Simulation summary

Compound; Symmetry; System; Method; Remark; Result
hydroxylated monoclinic ZrO2(-111), with 2.3 terminal OH, 2.3 bridging OH and 2.3 H2O per nm²; -; band of the bend of OH bonded to Zr (3 modes per cell), 1.3 nm² cell; r2SCAN+rVV10; such values missed their lab check in r2SCAN+rVV10; "ω_harm (intensity-weighted mean) 688 cm⁻¹; harmonic wavenumber ν̃ of the deuterated analogue (D instead of H) 528 cm⁻¹"
cubic In₂O₃; -; vacancy-N pair (V_{In}–N_{O}), charge +2, C1 symmetry, further mode above the host's phonon bands: the highest of 4, largest on an O with 4 In as neighbours; r²SCAN; the defect has a further local mode, which wasn't calculated; harmonic vibrational frequency 897 cm⁻¹
4H-SiC; -; O interstitial, 4H polytype, charge 0, Cs symmetry, local vibrational mode: the only one, an asymmetric C-O-Si stretch; PBEsol at r2SCAN's lattice; -; harmonic vibrational frequency 1244 cm⁻¹
H/Si(100)-(2×1) at 1 ML coverage (one H on each dimerized Si); -; band of the bend of SiH bonded to three Si (6 modes per cell) at the reacting site before the step Si-H* + Hf(NEtMe)4 → Si-Hf(NEtMe)3* + HNEtMe, 1.2 nm² cell; rev-vdW-DF2; -; ω_harm (intensity-weighted mean) 591 cm⁻¹
Ge-I; -; H-C pair (Hᵢ–C_{Ge}), at the measured lattice, charge -1, C3v symmetry, local vibrational mode: the highest of 4, mainly a stretch of C-H; RPBE; -; ω_harm (64-site cell, 1 k-point) 2815 cm⁻¹
β-Si3N4(0001) with 6.0 NH2 and 6.0 NH per nm²; -; band of the scissor of NH2 bonded to Si (one mode per cell) at the reacting site before the step N-HfCl3* + NH3 → N-HfCl2(NH2)* + HCl (earlier: HfCl4 binds at N-H and loses Cl as HCl), 1.5 nm² cell; r2SCAN+rVV10; such values missed their lab check in r2SCAN+rVV10; "harmonic frequency 1555 cm⁻¹; harmonic wavenumber ν̃ of the deuterated analogue (D instead of H) 1171 cm⁻¹"
hydroxylated α-Al₂O₃(0001) with a bridging OH density of 15.3 nm⁻²; -; "loss peak (mostly the O-H stretch of OH bonded to two Al; the higher in wavenumber of 2 such) in the infrared difference spectrum (after less before, reacting groups only, field normal to the surface, 20 cm-1 line width) of the step O-H* + SiMe3Cl → O-SiMe3* + HCl, 1.4 nm² cell"; r2SCAN+rVV10; "such values missed their lab check in r2SCAN+rVV10; the product may have lower forms"; harmonic frequency 3868 cm⁻¹
alpha-quartz SiO₂; -; C-As pair (C_{O}–As_{Si}), charge 0, C1 symmetry, local vibrational mode: the 2nd highest of 2, an asymmetric Si-C-As stretch, in a phonon gap; RPBE at r2SCAN's lattice; "its lab check passed, but had no case like this; may lie within the host's longitudinal optical band"; harmonic vibrational frequency 889 cm⁻¹
gaseous ScOBr; -; name: bromooxoscandium; ωB97X-D3(BJ); -; "harmonic normal-mode frequency no. 1 of 3 counted from the lowest 114 cm⁻¹; harmonic normal-mode frequency no. 2 of 3 counted from the lowest 309 cm⁻¹; harmonic normal-mode frequency no. 3 of 3 counted from the lowest 1022 cm⁻¹"
gaseous GaF2Cl⁺; -; doublet, cation of: chlorodifluorogallium; ωB97X-D3(BJ); -; "harmonic normal-mode frequency no. 1 of 6 counted from the lowest 81 cm⁻¹; harmonic normal-mode frequency no. 2 of 6 counted from the lowest 165 cm⁻¹; harmonic normal-mode frequency no. 3 of 6 counted from the lowest 165 cm⁻¹; harmonic normal-mode frequency no. 4 of 6 counted from the lowest 262 cm⁻¹; harmonic normal-mode frequency no. 5 of 6 counted from the lowest 718 cm⁻¹; harmonic normal-mode frequency no. 6 of 6 counted from the lowest 870 cm⁻¹"
OH-terminated amorphous HfO₂ (6.7 OH nm⁻²); -; "band of the bend of OH bonded to Hf (mixed with the bend of OH bonded to two Hf; the higher in wavenumber of 2 such; one mode per cell), 1.2 nm² cell"; PBEsol; "such values missed their lab check in r2SCAN+rVV10; one small patch, and a learned potential made the glass"; harmonic frequency 832 cm⁻¹
2H-WSe2; P63/mmc; O on Se's site, 2H polytype, at the measured lattice, charge 0, C3v symmetry, local vibrational mode: the 2nd highest of 3, 2-fold degenerate; HSE06; -; harmonic vibrational frequency 496 cm⁻¹